At the r²SCAN level, TaCoSi in Pnma, No. 62 shows a nearest neighbours (Co–Si) of 2.27 Å and a nearest neighbours (Ta–Si) of 2.61 Å.
At the HSE level, C<sub>4</sub>H<sub>8</sub>Br<sub>2</sub>N<sub>4</sub> in P2<sub>1</sub>/c, No. 14 shows a computed band gap of 4.83 eV.
According to r²SCAN, ScTa<sub>5</sub>Ru<sub>6</sub> in Cmmm, No. 65 has a states at Fermi level with spin-orbit coupling of 0.82 per eV per atom and a cohesive energy with spin-orbit coupling of 6.98 eV/atom.
According to r²SCAN, AgPd<sub>2</sub>Se<sub>3</sub> in P-3m1, No. 164 has a permittivity at 633 nm (ε1) of 4.9 and a permittivity at 633 nm (ε2) of 27.